Simulation summary

Ga₇AlAs₈ [F4̄3m, no. 216], Mn_Ga defect, an ordered alloy, on the 4a site with 4 As neighbours at a mean 2.46 Å by r2SCAN with HSE06 band edges (remark: a further charge may be stable; this method missed its lab check) -> max. stable charge state q 0.00 e, minimum stable charge q_min -1 e
tetragonal InAlP$_{2}$ [P$\bar{4}$m2], Bi-for-Al substitution by r2SCAN with HSE06 band edges -> max. stable charge state q 2 e, minimum stable charge q_min 0.00 e
InAl₃P₄ [P4̄3m, no. 215], Mg_Al defect, an ordered alloy by DD-RSH-CAM (remark: a further charge may be stable; this method missed its lab check) -> max. stable charge state q 0.00 e, minimum stable charge q_min -1 e
Ta₃N₅ [Cmcm, no. 63], K_Ta defect, on the 8f site with 6 N neighbours at a mean 2.09 Å by DD-RSH-CAM -> max. stable charge state q 4 e
anatase TiO₂ [I4₁/amd, no. 141], Y_Ti defect by DD-RSH-CAM (remark: a further charge may be stable; this method missed its lab check) -> max. stable charge state q 2 e, minimum stable charge q_min -1 e
MgAl₂O₄ spinel, Pd_Al defect by r2SCAN with HSE06 band edges -> max. stable charge state q 1 e, minimum stable charge q_min -3 e
GaAl₃P₄ [P4̄3m, no. 215], Co_Ga defect, an ordered alloy by DFT-HSE06 (remark: a charge may not be stable; this method missed its lab check) -> max. stable charge state q 1 e
rock-salt PbS, Li_Pb defect by DFT-HSE06 (remark: this method missed its lab check) -> max. stable charge state q 0.00 e, minimum stable charge q_min -1 e